formula & symmetry & system & method & remark & result \\
\hline
CaCO3-IIIb & P-1 & neutral Ca vacancy (8-fold site), 40-atom cell & MS-B86bl & - & total magnetic moment per cell 2 Bohr magnetons; largest local magnetic moment (spin contribution) 0.252 Bohr magnetons \\
Rh2CoAl & #156 & (11-20) facet, 8.0 Å film & PBEsol+DMFT & - & maximum PM-phase persistent d-shell moment 1.234 Bohr magnetons; highest instantaneous on-site magnetic moment of the d electrons 1.730 Bohr magnetons; quasiparticle mass enhancement 1/Z 2.150 \\
Zr3Ti3CoSeS & #174 & - & DFT-PBEsol & - & calculated VBM–CBM gap 0.00 eV \\
ordered W0.25Mo0.75Se1.25Te0.75 & #1 & As at the Te position (next to 2 Mo and 1 W), 1 in 6 & DFT (LDA) & doubtful: it includes the strain energy of another functional's geometry & energy of substitution 0.69 eV \\
Ag2Cu & #129 & Pb at the Ag position (13-fold site), 1 in 16 & SCAN+rVV10 & doubtful: it includes the strain energy of another functional's geometry & energy of substitution 0.51 eV \\
BaPd2Au4 & #139 & neutral Au vacancy, 28-atom cell, from the pure elements & DFT-PBEsol & - & formation energy E_f 0.85 eV \\
lithium oxide (Li2O) & #225 & Ge at the O position, 1 in 16 & DFT (r2SCAN) & - & energy of substitution 10.69 eV \\
BeZnTe2 & - & (010) film, about 8 Å thick ({11-20} on the underlying hexagonal axes) & rev-vdW-DF2 & - & electron affinity 3.37 eV \\
LaScC & #59 & (010) facet, 4.6 Å film & hybrid DFT (HSE06) & - & workfunction 2.30 eV \\
Zn3S2Se & #186 & Cd at the Zn position (next to 3 S and 1 Se), 1 in 24 & hybrid DFT (HSE06) & - & energy of substitution 0.39 eV \\
GeSi13 & #8 & P at the Si position (site 7 of 7), 1 in 65 & vdW-DF2 & doubtful: it includes the strain energy of another functional's geometry & energy of substitution 0.65 eV \\
ordered Ba0.5Ca0.5RuO3 & #31 & - & SevenNet-0 (machine-learned potential) & - & speed of sound (shear waves, polycrystal) 2.780 km/s; Debye temperature (elastic) 398.8 K \\